Calculations on Pd3Ni5Ge2Si2 (space group P3m1) with PBEsol yield a volume per atom of 12.4 Å³ per atom.